First-principles data

- SiGe in F-43m, on the lattice of SiSn: B3LYP (remark: doubtful: the run may have ended in a false, metastable or unconverged electronic or spin state) calculated band gap 0.00 eV [expt.: Si0.5Ge0.5 (alloy, amorphous): optical gap 1.45 eV (film, hydrogenated a-Si,Ge:H, about 50 at.% Ge, glow discharge, Tauc plot)]